Computed values

Within r2SCAN, As1 La1 Rh2 [Cmcm] is found to have a shortest Rh–As bond length of 2.43 Å and a shortest La–Rh bond length of 3.04 Å.